Calculated properties

Task: estimate the DD-PBE0 on HSE06 geometries result for N on O's site next to Zn on In's site in bixbyite In2O3 [Ia-3] (charge +2, spin 1, on the In site with 6 O at a mean 2.19 Å, about C1 symmetry, nucleus: In with 5 O at 2.10 to 2.17 Å, 2.64 Å from the atom with the most spin).
Answer: CQ(¹¹⁵In) 221 MHz and site spin magnetisation (Voronoi-cell integration) 0.017 electrons